According to r2SCAN with HSE06 band edges, S on Zn's site in zinc-blende ZnS (space group F-43m) (in the growth that favours it most) has a formation energy with Fermi level at valence band top (charge +2) of 1.48 eV, a formation energy with Fermi level at valence band top (charge +1) of 1.74 eV, a formation energy with Fermi level at valence band top (charge 0) of 2.48 eV, a formation energy with Fermi level at valence band top (charge -1) of 4.46 eV and a formation energy with Fermi level at valence band top (charge -2) of 6.89 eV. According to r2SCAN+rVV10 with HSE06 band edges, a magnesium vacancy in orthorhombic Ba<sub>2</sub>MgBiSb (space group #36) (in the growth that favours it most) has a formation energy with Fermi level at valence band top (charge -1) of 2.09 eV and a formation energy with Fermi level at valence band top (charge -2) of 2.45 eV.